β-Si3N4(0001) (6.0 NH2/nm², 6.0 NH/nm²), N atom (in H6HfN3; bonded to 2 H and Hf; accepting an H bond from N; one of 3 alike) of the adsorbed product of the step N-Hf(NH2)2(NEtMe)* + NH3 → N-Hf(NH2)3* + HNEtMe (earlier: Hf(NEtMe)4 binds at N-H and loses NEtMe as HNEtMe, then NH3 replaces the grafted group's NEtMe with NH2, releasing HNEtMe (twice)), at a coverage of 0.67/nm² / HSE06 ΔSCF on r2SCAN+rVV10 geometries (remark: its lab check passed, but had no case like this; the product may have lower forms) / BE(N 1s) relative to E_vac of the surface prior to adsorption (single-line experimental calibration) 401.29 eV / nitrogen 1s core-electron binding energy shift (ΔCEBE) from the same level in the substrate 0.86 eV